Calculated properties

## near-interface N_O in an a-HfO<sub>2</sub>/a-InGa<sub>3</sub>Zn<sub>2</sub>O<sub>8</sub> stack, 1.9 Å into the amorphous HfO2 from interface 1, at a site bonded to 3 Hf + 1 Zn
r2SCAN meta-GGA results
remark: one site in one model; a metastable level in HSE06; includes a wider rearrangement of the stack; the same calculation in HSE06 missed its lab check
thermodynamic transition level ε(+2/+1) relative to the valence band maximum of amorphous InGa<sub>3</sub>Zn<sub>2</sub>O<sub>8</sub>: 1.33 eV

## C_O with added H near the a-Al<sub>2</sub>O<sub>3</sub>/a-InGa<sub>3</sub>Zn<sub>2</sub>O<sub>8</sub> interface, 1.0 Å into the amorphous InGa3Zn2O8 from interface 1
TASK results
remark: one site in one model; a metastable level in HSE06; the passivant doesn't stay bonded at the defect; includes a wider rearrangement of the stack; an unsure charge correction; its depth differs with its charge; the same calculation in HSE06 missed its lab check
thermodynamic transition level ε(+3/+2) relative to the valence band maximum of amorphous InGa<sub>3</sub>Zn<sub>2</sub>O<sub>8</sub>: 1.42 eV